G0W0@ωB97X-D3(BJ)//ωB97X-D3(BJ) gives gaseous P(vinyl) (name: vinylphosphorus) a binding energy of the occupied level numbered 7 from the HOMO, degenerate sets counted once of 19.7 eV.